DFT results

r²SCAN gives HfZrTi2P2 [I4mm, #107] a volume of 16.2 Å³/atom.

r2SCAN+rVV10 gives Cu2HgSnSe2S2 [C2, #5] a volume of 22.6 Å³/atom.